First-principles data

r2SCAN meta-GGA run on TiAu₂Zn (space group No. 225) finished: mean net atomic charge of Ti from Bader analysis = 1.56 e, mean net atomic charge of Au from Bader analysis = -1.01 e, mean net atomic charge of Zn from Bader analysis = 0.46 e
r2SCAN meta-GGA run on Ca₂TiO₄ (space group No. 70) finished: single-crystal elastic constant C11 = 158 GPa, single-crystal elastic constant C12 = 46.1 GPa, single-crystal elastic constant C13 = 65.9 GPa, single-crystal elastic constant C22 = 178 GPa, single-crystal elastic constant C23 = 42.9 GPa, single-crystal elastic constant C33 = 227 GPa